Computed values

[r²SCAN] AgGa3Al4 (Imm2, no. 44): closest Ag–Al contact distance = 2.66 Å, closest Ga–Al contact distance = 2.72 Å
[r2SCAN+rVV10] Sc2Cl3 (C2/m, no. 12): closest Sc–Cl contact distance = 2.49 Å
[r²SCAN] CaIrZnIn (C2/m, no. 12): closest Ir–Zn contact distance = 2.55 Å, closest Ir–In contact distance = 2.74 Å, closest Ca–Ir contact distance = 2.97 Å
[r²SCAN] Y6Ag5Sb (Immm, no. 71): closest Y–Ag contact distance = 3.02 Å, closest Y–Sb contact distance = 3.17 Å